DFT results

| Compound | Symmetry | Case | Functional | Remark | Result |
|---|---|---|---|---|---|
| cubic Y2O3 | - | (Ge_Y + Ge_Y) complex, charge +1, spin 1/2, on the Y site with 6 O at a mean 2.28 Å and the Y site with 6 O at a mean 2.28 Å, about C1 symmetry, nucleus: Y with 6 O at 2.22 to 2.48 Å, 3.69 Å from the atom with the most spin | DD-PBE0 on HSE06 geometries | this charge is never the stable one | net spin within the atom's Voronoi cell 0.007 electrons |
| GaP | - | (N_P + O_P) complex, charge 0, spin 1/2, about Cs symmetry, nucleus: P with 4 Ga at 2.35 to 2.43 Å, 2.43 Å from the atom with the most spin, mean of 2 alike | PBEsol on HSE06 geometries | - | net spin within the atom's Voronoi cell 0.066 electrons |
| zinc-blende SiGe | - | Co_Si defect, an ordered alloy, charge -1, spin 1, about Cs symmetry, nucleus: Si with 4 Ge at 2.39 to 2.41 Å, 3.92 Å from the atom with the most spin, mean of 2 alike | PBEsol on HSE06 geometries | - | net spin within the atom's Voronoi cell 0.025 electrons |
| A-type La2O3 | - | (V_O + H_i) complex, charge -3, spin 1, on the O site with 4 La at a mean 2.39 Å, about C3v symmetry, nucleus: La with 7 O at 2.36 to 2.87 Å and 1 H at 2.38 Å, 3.76 Å from the atom with the most spin | PBEsol on HSE06 geometries | not fully relaxed | net spin within the atom's Voronoi cell 0.003 electrons |
| monoclinic HfO2 | P21/c | Sr on Hf's site next to Ti on Hf's site, charge -1, spin 1/2, about C1 symmetry, nucleus: Sr with 7 O at 2.27 to 2.55 Å, part of the defect, 4.45 Å from the atom with the most spin | HSE06 | this charge is never the stable one | net spin within the atom's Voronoi cell 0.008 electrons; atomic s spin population ρ_s (PAW sphere) 0.003 electrons; p-orbital spin population in the atom's PAW sphere 0.004 electrons; d-projected spin magnetization within the atom's PAW sphere 0.003 electrons; f-projected spin magnetization within the atom's PAW sphere 0.001 electrons |
| antiferrodistortive TiSrO3 | - | Rh_Ti defect, charge +1, spin 1, about C1 symmetry, nucleus: Rh with 6 O at 1.86 to 1.99 Å, part of the defect and with the most spin | DD-PBE0 on HSE06 geometries | some of the distortion may be the host's own | net spin within the atom's Voronoi cell 1.104 electrons |
| InGaZnO4 | P2/m | N on O's site next to a vacancy of In, Ga and Zn ordered in rows, charge -1, spin 1/2, on the In site with 6 O at a mean 2.19 Å and the O site with 1 Ga and 3 In at a mean 2.15 Å, about C1 symmetry, nucleus: N with 1 O at 1.35 Å, 1 Ga at 2.00 Å and 1 In at 2.23 Å, part of the defect and with the most spin | r²SCAN on HSE06 geometries | this charge is never the stable one | net spin within the atom's Voronoi cell 0.691 electrons |
| ZrHfO4 | Pc | (Ga_Hf + H_i) complex, polar orthorhombic phase, Hf and Zr in alternate (001) planes, charge +1, spin 1/2, about C1 symmetry, nucleus: Hf with 7 O at 2.09 to 2.29 Å, 3.49 Å from the atom with the most spin | r²SCAN on HSE06 geometries | a lower, rearranged state exists | net spin within the atom's Voronoi cell -0.004 electrons |
| HfSiO4 | I41/amd | (N_O + P_Si) complex, charge -1, spin 1/2, about C1 symmetry, nucleus: P with 3 O at 1.55 to 1.58 Å and 1 N at 1.56 Å, part of the defect, 3.65 Å from the atom with the most spin | r²SCAN on HSE06 geometries | this charge is never the stable one | net spin within the atom's Voronoi cell 0.014 electrons |
| monoclinic ZrO2 | - | Ni_Zr defect, charge +1, spin 1/2, about C1 symmetry, nucleus: Ni with 6 O at 1.84 to 2.05 Å, part of the defect, 1.93 Å from the atom with the most spin | HSE06 | a lower, rearranged state exists | net spin within the atom's Voronoi cell -0.051 electrons; atomic s spin population ρ_s (PAW sphere) -0.003 electrons; p-orbital spin population in the atom's PAW sphere -0.005 electrons; d-projected spin magnetization within the atom's PAW sphere -0.044 electrons |
| AlN | - | (Hf_Al + O_N) complex, charge +1, spin 1/2, about C1 symmetry, nucleus: N with 4 Al at 1.88 to 1.90 Å, 3.61 Å from the atom with the most spin | r²SCAN on HSE06 geometries | - | net spin within the atom's Voronoi cell 0.059 electrons |
| Si | - | (Se_Si + O_i) complex, charge +1, spin 1/2, about Cs symmetry, nucleus: Si with 3 Si at 2.34 Å and 1 Se at 2.43 Å, 4.22 Å from the atom with the most spin | r²SCAN on HSE06 geometries | probably depends on the cell's size | net spin within the atom's Voronoi cell 0.068 electrons |
| rutile TiO2 | P42/mnm | Co_Ti defect, charge 0, spin 1/2, about C1 symmetry, nucleus: Ti with 6 O at 1.88 to 2.01 Å, 3.5 Å from the atom with the most spin | HSE06 | a lower, rearranged state exists | net spin within the atom's Voronoi cell -0.001 electrons; p-orbital spin population in the atom's PAW sphere -0.001 electrons; d-projected spin magnetization within the atom's PAW sphere -0.001 electrons |
| α-quartz SiO2 | P3221 | Ge on Si's site next to Hf on Si's site, charge -1, spin 1/2, about C1 symmetry, nucleus: Si with 4 O at 1.59 to 1.63 Å, 3.08 Å from the atom with the most spin | HSE06 | a lower, rearranged state exists | net spin within the atom's Voronoi cell 0.004 electrons; atomic s spin population ρ_s (PAW sphere) 0.001 electrons; p-orbital spin population in the atom's PAW sphere 0.002 electrons; d-projected spin magnetization within the atom's PAW sphere 0.001 electrons |
| 4H-SiC | - | P at the Si position next to vanadium at the Si position, 4H polytype, charge 0, spin 1, on the quasi-cubic site of Si and the quasi-cubic site of Si, about C1 symmetry, nucleus: Si with 4 C at 1.83 to 1.93 Å, 3.08 Å from the atom with the most spin | DD-PBE0 on HSE06 geometries | - | net spin within the atom's Voronoi cell 0.010 electrons |
| Ge | - | Mn_Ge defect, at the measured lattice, charge -2, spin 5/2, about Td symmetry, nucleus: Ge with 4 Ge at 2.44 to 2.45 Å, 6.19 Å from the atom with the most spin, mean of 12 alike | PBEsol on HSE06 geometries | - | net spin within the atom's Voronoi cell 0.014 electrons |
| GaN | - | (Mn_Ga + N_i) complex, charge -1, spin 2, about Cs symmetry, nucleus: Mn with 5 N at 1.92 to 2.12 Å, part of the defect and with the most spin | DD-PBE0 on HSE06 geometries | - | net spin within the atom's Voronoi cell 3.880 electrons |
| C | Fd-3m | Nb_C defect, charge -1, spin 1, about Td symmetry, nucleus: C with 4 C at 1.54 Å, 4.36 Å from the atom with the most spin, mean of 12 alike | r²SCAN on HSE06 geometries | - | net spin within the atom's Voronoi cell 0.003 electrons |
| sinoite (Si2N2O) | - | (P_Si + P_Si) complex, charge -1, spin 1/2, about C1 symmetry, nucleus: P with 3 N at 1.53 to 1.69 Å and 1 O at 1.59 Å, part of the defect, 4.84 Å from the atom with the most spin | r²SCAN on HSE06 geometries | this charge is never the stable one | net spin within the atom's Voronoi cell 0.000 electrons |
| GaAs | - | Pd_Ga defect, charge -1, spin 1, about C3v symmetry, nucleus: Ga with 4 As at 2.41 to 2.47 Å, 3.95 Å from the atom with the most spin, mean of 3 alike | DD-PBE0 on HSE06 geometries | the ground state is unsure; sensitive to the k-mesh | net spin within the atom's Voronoi cell 0.013 electrons |
| beta-Ga2O3 | C2/m | Ir_Ga defect, charge +2, spin 1, on the Ga site with 6 O at a mean 2.00 Å, about Cs symmetry, nucleus: Ir with 6 O at 1.91 to 2.01 Å, part of the defect and with the most spin | PBEsol on HSE06 geometries | - | net spin within the atom's Voronoi cell 1.015 electrons |
| rutile SnO2 | P42/mnm | (Ga_Sn + Ta_Sn) complex, charge +1, spin 1/2, about Cs symmetry, nucleus: Sn with 6 O at 2.06 to 2.07 Å, 4.66 Å from the atom with the most spin | HSE06 | - | net spin within the atom's Voronoi cell 0.000 electrons |
| MgO | - | (Ga_Mg + Sc_Mg) complex, charge -1, spin 1/2, about C2v symmetry, nucleus: Sc with 6 O at 2.15 to 2.32 Å, part of the defect and with the most spin | HSE06 | - | net spin within the atom's Voronoi cell 0.674 electrons; atomic s spin population ρ_s (PAW sphere) 0.007 electrons; p-orbital spin population in the atom's PAW sphere 0.011 electrons; d-projected spin magnetization within the atom's PAW sphere 0.650 electrons |
| α-Al2O3 | R-3c | Hf on Al's site next to a vacancy of Al, charge -1, spin 1/2, about C1 symmetry, nucleus: Hf with 6 O at 1.89 to 2.23 Å, part of the defect, 7.06 Å from the atom with the most spin | PBEsol on HSE06 geometries | - | net spin within the atom's Voronoi cell 0.000 electrons |